Crystal, Symmetry, Method, Conduction-band effective mass [mₑ]
TiSiO4, "Cmmm, no. 65", MS2, 0.86